With r2SCAN, we obtain for tetragonal perovskite barium metatitanate (remark: doubtful) a hole eff. mass (directional harmonic avg.) of 1.242 m_0.